Simulation summary

| crystal | symmetry | system | method | surface energy [J/m2] |
|---|---|---|---|---|
| Cu2 Sn1 Th2 | Cmmm, #65 | (010) face | r2SCAN meta-GGA | 1.21 |